DFT results

compound; symmetry; method; result
KYO2; R-3m; r2SCAN+rVV10; volume 15.8 Å^3/atom
Sc5Pd4Pt5ZnSn4 (11-23) surface; R3m; r²SCAN; surface energy per unit area 1.26 J/m2